First-principles data

Task: estimate the DFT (PBE) result for the (10-11) face of CaZn2Sb2 (calcium zinc antimonide) [P-3m1] (d_slab = 10.4 Å).
Answer: surface energy 0.3 J/m^2

Task: estimate the MACE-MPA-0 (machine-learned potential) result for SnSiO4 [C222_1].
Answer: frequency of the lowest Γ-point optical mode (negative values denote imaginary frequencies) 52.50 1/cm

Q: What does r2SCAN+D3(BJ) give for Al2SeS [P3m1]?
A: The a-axis lattice constant is 3.646 Å and the unit-cell parameter c is 32.28 Å.

Task: estimate the DFT (PBEsol) result for a freestanding sheet of Hf4S4Te3Se.
Answer: frequency of the highest optical mode at Γ in the computed cell 299.8 1/cm